With r2SCAN, we obtain for a (101̄0) slab of SrIrZn₂ (R3̄m, No. 166) (9.9 Å thick film) a surface energy γ of 1.27 J/m^2.